Calculated properties

## GaScGe (No. 65)
r2SCAN results
mean Bader charge (Sc): 1.44 e
mean Bader charge (Ga): -0.42 e
mean Bader charge (Ge): -1.02 e

## perovskite barium zirconium sulfide (No. 62)
r2SCAN+rVV10 results
mean Bader charge (Ba): 1.53 e
mean Bader charge (Zr): 2.21 e
mean Bader charge (S): -1.25 e

## SnTiO4 (No. 109)
r2SCAN results
mean Bader charge (Ti): 2.40 e
mean Bader charge (Sn): 2.63 e
mean Bader charge (O): -1.26 e

## Ag2CsBrCl2 (No. 11)
r2SCAN+rVV10 results
mean Bader charge (Cs): 0.87 e
mean Bader charge (Ag): 0.47 e
mean Bader charge (Br): -0.49 e
mean Bader charge (Cl): -0.66 e

## VCo2Ge (No. 194)
r2SCAN results
mean Bader charge (Co): -0.51 e
mean Bader charge (V): 1.16 e
mean Bader charge (Ge): -0.14 e

## Na3K2At5 (No. 12)
r2SCAN+rVV10 results
mean Bader charge (K): 0.83 e
mean Bader charge (Na): 0.85 e
mean Bader charge (At): -0.84 e

## Nb5Ba6S17 (No. 1)
r2SCAN+rVV10 results
mean Bader charge (Ba): 1.55 e
mean Bader charge (Nb): 1.88 e
mean Bader charge (S): -1.10 e

## Au3K2FrSb2 (No. 166)
r2SCAN+rVV10 results
mean Bader charge (Fr): 0.72 e
mean Bader charge (K): 0.78 e
mean Bader charge (Au): -0.53 e
mean Bader charge (Sb): -0.35 e

## Y3MgCu4 (R-3m)
r2SCAN results
mean Bader charge (Y): 1.52 e
mean Bader charge (Mg): 1.47 e
mean Bader charge (Cu): -1.51 e

## Zn2Mg9La (No. 141)
r2SCAN results
mean Bader charge (La): 1.17 e
mean Bader charge (Zn): -4.07 e

## GaRh2Si (No. 123)
r2SCAN results
mean Bader charge (Rh): -0.76 e
mean Bader charge (Ga): 0.51 e
mean Bader charge (Si): 1.01 e

## YMg9Zn2 (I41/amd)
r2SCAN results
mean Bader charge (Y): 1.36 e
mean Bader charge (Zn): -4.12 e